Calculated properties

Crystal  Space group  System  Functional  Remark  Result
AlTi  P4/mmm  L10 structure, in shear on (111) along [1-10], other stresses relaxed  r²SCAN  run without spin, though a magnetic state lies lower at the highest stress  energy increase ΔE relative to the unsheared crystal at 21% shear strain 109.9 meV atom⁻¹; energy increase ΔE relative to the unsheared crystal at 22.8% shear strain 125.2 meV atom⁻¹; energy increase ΔE relative to the unsheared crystal at 24.5% shear strain 140.0 meV atom⁻¹
a-In-Ga-O (cation ratio In:Ga = 1:1)  -  Ga atom (bonded to 5 O; to 4 O without the defect; 3.66 Å from the defect) at an O vacancy (charge +2; the missing O was bonded to 1 In and 2 Ga; nearest metals In at 2.4 Å, Ga at 2.9 Å, In at 3.3 Å, Ga at 3.4 Å and Ga at 3.5 Å)  HSE06 on r²SCAN geometries  such values missed their lab check; a learned potential made the glass; includes a lasting rearrangement of the glass  ⁷¹Ga quadrupolar coupling constant C_Q 13.5 MHz
CH3CH2I* dissociation to C2H5* + I* on Cl/Ru(0001) with 5.9 Cl atoms/nm²  -  1.02 nm² cell  optB88-vdW//rev-vdW-DF2  not checked against measurements  ΔE of reaction with adsorbates at infinite separation -0.92 eV
a-Al2O3-coated a-InGaZn4O7  -  added O atom (bonded to 2 Al at 1.80 to 1.86 Å and 1 Ga at 2.02 Å; 0.6 Å into the amorphous Al2O3 from the interface) at interstitial O (charge -2; 0.6 Å into the amorphous Al2O3 from the interface) in a stack  HSE06  one small model of the interface; includes a wider rearrangement of the stack  ground-state IAO charge of O -0.89 e